Computed values

transition-state theory on HSE06-D3(BJ)//r2SCAN+rVV10 gives the reaction [C5H9N2]* + RuO4 → [C5H9N2]O2RuO2* at a full inhibitor layer of 1,3-dimethylimidazol-2-ylidene (bound by IMe + H* → C5H9N2*; 0.7 per nm²) on methylated amorphous SiO$_{2}$ with 2.8 Si-CH$_{3}$/nm² and 1.4 OH/nm² (model of SiOCH) (cell footprint 1.45 nm², gas pressure set to 10 Pa) (remark: not checked against measurements; an unconfirmed saddle; one patch of a glass that a learned potential made; the slab may have a lower form; with estimated vibrations) an Arrhenius activation energy for reaction from the adsorbed state (250 °C) of 0.63 eV, a common logarithm of the forward reaction rate coefficient (per second, from the adsorbed state) at 250 °C of 5.9 and a log10(forward TOF / s⁻¹) at 250 °C, without the back reaction of -1.8.